Calculated properties

crystal, symmetry, functional, calculated band gap [eV]
cubic Ba₂O₆PaSc, "Fm3̄m, #225", HSE06, 5.41
orthorhombic AgCs₂Te₄V, "Fddd, #70", HSE06, 1.44